Q: What does PBEsol ΔSCF on r2SCAN+rVV10 geometries give for a surface W atom (bonded to 10 W, and to N of the adsorbate; 0.2 Å above the adsorbate-free surface's top heavy atom; one of 3 alike) beside intact adsorbed Hf(NEtMe)4 on bare (110)-oriented tungsten surface (at a coverage of 0.67/nm²) (remark: its lab check passed, but had no case like this)?
A: The W 4f7/2 BE (vs. E_F, one-point calibration to experiment) is 31.30 eV and the W 4f7/2 relative binding energy (substrate line set to zero) is -0.10 eV.